Formula & Space group & Functional & Computed energy band gap [eV] \\
\hline
Cu3Ga7Al4(NH3)4Se18 & C2, #5 & DFT-HSE06 & 1.47 \\